First-principles data

## KLi2Ni2N2 (Cmmm)
r2SCAN+rVV10 results
net magnetic moment μ: 0.0 μ_B/atom

## cubic NbRaO3 (Pm-3m)
r²SCAN results
net magnetic moment μ: 0.0 μ_B/atom

## cubic AlZn7 (Fm-3m)
r²SCAN results
net magnetic moment μ: 0.0 μ_B/atom

## hexagonal CdAuHo (P-62m)
r²SCAN results
remark: 4f moments left out
net magnetic moment μ: 0.0 μ_B/atom

## tetragonal Au2BaS8O28 (I422)
r2SCAN+rVV10 results
net magnetic moment μ: 0.0 μ_B/atom

## CsPdPb (P21/m)
GGA-PBEsol results
net magnetic moment μ: 0.0 μ_B/atom

## tetragonal ZrYSb (I4/mmm)
GGA-PBEsol results
net magnetic moment μ: 0.0 μ_B/atom

## rhombohedral RhNiBa2F (R3m)
r2SCAN+rVV10 results
net magnetic moment μ: 0.0 μ_B/atom

## rhombohedral AlInO3 (R-3)
r²SCAN results
net magnetic moment μ: 0.0 μ_B/atom

## triclinic VNbCaO6 (P1)
GGA-PBEsol results
net magnetic moment μ: 0.0 μ_B/atom

## O3-NaRhO2 (R-3m)
r2SCAN+rVV10 results
net magnetic moment μ: 0.0 μ_B/atom

## tetragonal tin(II) fluoride (I4mm)
r²SCAN results
net magnetic moment μ: 0.0 μ_B/atom

## LuRh3O6 (C2/m)
r²SCAN results
net magnetic moment μ: 0.0 μ_B/atom

## trigonal Bi4Pd3K (P-3m1)
r2SCAN+rVV10 results
net magnetic moment μ: 0.0 μ_B/atom

## hexagonal Na6OS2 (P-62m)
r²SCAN results
net magnetic moment μ: 0.0 μ_B/atom

## orthorhombic LiGeBr3 (Pnma)
r2SCAN+rVV10 results
net magnetic moment μ: 0.0 μ_B/atom

## cubic BeRuNiSi (F-43m)
r²SCAN results
net magnetic moment μ: 0.0 μ_B/atom

## ScAsP4 (P21/m)
HSE results
net magnetic moment μ: 0.0 μ_B/atom

## orthorhombic ThGaN (Cmcm)
r²SCAN results
net magnetic moment μ: 0.0 μ_B/atom

## monoclinic BiBeH2BO5 (Cc)
r2SCAN+rVV10 results
net magnetic moment μ: 0.0 μ_B/atom

## tetragonal Th2KSb4Te2 (I4/mmm)
r2SCAN+rVV10 results
net magnetic moment μ: 0.0 μ_B/atom

## monoclinic RhRuSi2 (P21)
r²SCAN results
net magnetic moment μ: 0.0 μ_B/atom

## monoclinic PtPdTe4 (P2/m)
r2SCAN+rVV10 results
net magnetic moment μ: 0.0 μ_B/atom

## monoclinic CaCCl (C2/m)
r²SCAN results
net magnetic moment μ: 0.0 μ_B/atom